First-principles data

| Formula | Symmetry | Method | Computed Eg^dir [eV] | Computed electronic band gap Eg with SOC included [eV] | Computed minimum direct band gap with spin-orbit coupling [eV] |
|---|---|---|---|---|---|
| NaAcCr2O8 | I-4m2, #119 | HSE | 3.83 | 3.83 | 3.83 |